According to transition-state theory on r²SCAN+rVV10, one He atom in amorphous SiCN:H with a hydrogen content of 21 at.% (simulation cell Si46N32C26H28) (site: bottleneck of one cell, ring atoms: 9 Si, 5 C, 4 N, center to nearest atom of undisturbed glass: 1.21 Å, closest contact: He–H 1.74 Å) (remark: not checked against measurements; the glass is a bond-switching model; bonds of the glass change; uncertain by an order of magnitude or more; a real film may be far more permeable) has a log10 of the permeability in mol/(m s Pa) (that cell's, dilute gas, 25 °C) of -33.5, a log10 of the permeability in mol/(m s Pa) (that cell's, dilute gas, 200 °C) of -26.0 and a log10 of the permeability in mol/(m s Pa) (that cell's, dilute gas, 400 °C) of -22.3.
At the r²SCAN+rVV10 level, a two-dimensional GeS monolayer with the SnS-type lattice (at +4% strain along the armchair axis with the other axis held, in a form with the cell's two metals shifted opposite ways, on the polar form's lattice) (remark: not checked against measurements) shows an energy relative to the polar form of 255.87 meV per 4-atom cell.